DFT results

Q: What does PET-MAD-S 1.6 (machine-learned potential) give for cubic Sc2RhZn (space group Fm-3m, #225)?
A: The polycrystalline shear modulus in the Voigt-Reuss-Hill approximation is 41.03 GPa, the Young's modulus (Voigt–Reuss–Hill average) is 109.1 GPa, the C11 is 154.2 GPa, the C12 is 83.18 GPa, the C44 is 45.18 GPa and the Voigt-Reuss-Hill Poisson ratio ν_VRH is 0.330.